B4 V3 (Immm), +1.5% [001] uniaxial strain by EV93 => density of states N(E) averaged over approximately EF ± 0.2 eV 0.413 states/eV per atom
Ca1 Ni1 O3 (Pm3̄m) by AM05+U (remark: doubtful) => density of states N(E) averaged over approximately EF ± 0.2 eV 0.483 states/eV per atom, largest single-site spin moment (m_max) 0.951 Bohr magnetons
S1 Ta1 Te3 Zr1 (P3m1) by HSE06+D3(BJ) => density of states N(E) averaged over approximately EF ± 0.2 eV 0.492 states/eV per atom, VRH shear modulus G 33.11 GPa, VRH Young's modulus 80.25 GPa, elastic stiffness coefficient c11 106.3 GPa, elastic stiffness coefficient c12 24.75 GPa, elastic stiffness coefficient c13 22.44 GPa
Co1 Ga4 Pt1 Sc2 (Amm2) by DFT-PBEsol => density of states N(E) averaged over approximately EF ± 0.2 eV 0.607 states/eV per atom
Au1 Sn2 Sr1 (Cmcm) by SCAN => density of states N(E) averaged over approximately EF ± 0.2 eV 0.323 states/eV per atom
P5 Sb1 (Cm), -4.5% biaxial strain parallel to (001), zero out-of-plane strain by rev-vdW-DF2 => density of states N(E) averaged over approximately EF ± 0.2 eV 0.243 states/eV per atom, strain-induced change in total energy 39.86 meV atom⁻¹, average in-plane stress (σxx + σyy)/2 (tensile > 0) -7.415 GPa
Al1 Au3 (I4/mmm) by r2SCAN+rVV10 => density of states N(E) averaged over approximately EF ± 0.2 eV 0.297 states/eV per atom, average vF 10.42 10⁵ m/s
Co1 Cu1 Ge2 Sr1 (I4̄m2) by DFT-r2SCAN => density of states N(E) averaged over approximately EF ± 0.2 eV 0.392 states/eV per atom, spin polarisation in the vicinity of the Fermi level -9.32 %, largest single-site spin moment (m_max) 1.615 Bohr magnetons
La3Sb2Te (P-3m1) by DFT-r2SCAN => density of states N(E) averaged over approximately EF ± 0.2 eV 0.368 states/eV per atom, VRH shear modulus G 31.47 GPa, VRH Young's modulus 79.44 GPa, elastic stiffness coefficient c11 96.26 GPa, elastic stiffness coefficient c12 29.52 GPa, elastic stiffness coefficient c13 42.16 GPa
In2 Se4 Sn1 (R3̄m) by OFR2 => density of states N(E) averaged over approximately EF ± 0.2 eV 0.092 states/eV per atom
Ca1 Fe1 Pd1 Si2 (I4̄m2) by DFT-PBEsol => density of states N(E) averaged over approximately EF ± 0.2 eV 0.472 states/eV per atom
Cr1 Rh6 Ru2 (C2/m), biaxial ε∥ = +1.2%, (001) plane by MS-PBEl => density of states N(E) averaged over approximately EF ± 0.2 eV 1.081 states/eV per atom
Ag1 P1 Ru1 (F4̄3m) by DFT-PBEsol => density of states N(E) averaged over approximately EF ± 0.2 eV 0.529 states/eV per atom, average vF 5.676 10⁵ m/s, VRH shear modulus G 47.35 GPa, VRH Young's modulus 130.9 GPa, elastic stiffness coefficient c11 266.6 GPa, elastic stiffness coefficient c12 145.5 GPa
Nb1 Si1 V2 (Ama2), biaxial ε∥ = +1%, (100) plane by DFT-r2SCAN => density of states N(E) averaged over approximately EF ± 0.2 eV 1.352 states/eV per atom, strain-induced change in total energy 3.876 meV atom⁻¹, average in-plane stress (σxx + σyy)/2 (tensile > 0) 3.378 GPa
Mn1 Mo2 Zr1 (F4̄3m), using the TiMo₂Mn cell parameters by AM05 => density of states N(E) averaged over approximately EF ± 0.2 eV 0.713 states/eV per atom, average vF 4.301 10⁵ m/s, largest single-site spin moment (m_max) 0.000 Bohr magnetons
Ge1 Pt2 Si2 (P6₃/mmc) by BEEF-vdW => density of states N(E) averaged over approximately EF ± 0.2 eV 0.369 states/eV per atom